amorphous InGaZnO4 (cooled at 270 K/ps), Ga atom (bonded to 4 O; 2.55 Å from the defect) at interstitial H (charge -1; as H on metal; nearest metals Zn at 1.6 Å, In at 1.8 Å, Ga at 2.5 Å, Zn at 3.0 Å and In at 3.2 Å) by r²SCAN (remark: not checked against measurements; a learned potential made the glass; usually not the lowest form at this charge; without the cell's charged background, about 0.2 eV higher per unit of positive charge; with the core hole its sign may differ) → Ga 1s XPS binding energy shift (initial-state approximation) referenced to the mean of all Ga sites in the defect-free film 0.16 eV, initial-state Ga 1s core-level binding energy shift relative to the same atom in the defect-free structure -0.12 eV